{"formula": "Ni5Zn", "sg": "Cmmm", "case": "(151) surface plane", "xc": "r2SCAN meta-GGA", "work function [eV]": 4.6}
{"formula": "Ir3Ge4", "sg": "C2/m", "case": "(20-1) surface", "xc": "r2SCAN meta-GGA", "work function [eV]": 4.6}
{"formula": "HfBe2", "sg": "P6/mmm", "case": "(11-22) surface plane", "xc": "r²SCAN+rVV10", "work function [eV]": 4.0}
{"formula": "GdGa", "sg": "Cmcm", "case": "(111) surface plane", "xc": "r2SCAN meta-GGA", "work function [eV]": 3.6}
{"formula": "PrB12", "sg": "Fm-3m", "case": "(211) surface plane", "xc": "r2SCAN meta-GGA", "work function [eV]": 4.7}
{"formula": "Mn13Fe2", "sg": "P-1", "case": "(01-1) surface plane", "xc": "r2SCAN meta-GGA", "work function [eV]": 4.0}
{"formula": "SrCaSi3", "sg": "Cmcm", "case": "(010) surface plane", "xc": "r2SCAN meta-GGA", "work function [eV]": 2.0}
{"formula": "ScNi2", "sg": "Fd-3m", "case": "(210) surface plane, no spin", "xc": "r2SCAN meta-GGA", "work function [eV]": 3.8}
{"formula": "Sc2InN", "sg": "P63/mmc", "case": "(10-12) surface plane", "xc": "r2SCAN meta-GGA", "work function [eV]": 3.2}
{"formula": "Zr5Sn3S", "sg": "P63/mcm", "case": "(10-12) surface plane", "xc": "r2SCAN meta-GGA", "work function [eV]": 3.5}
{"formula": "Fe13Ge2", "sg": "P-1", "case": "(023) surface plane", "xc": "r2SCAN meta-GGA", "work function [eV]": 4.7}
{"formula": "Y2Zr2N3", "sg": "C2/m", "case": "(101) surface plane", "xc": "DFT (PBEsol)", "work function [eV]": 2.5}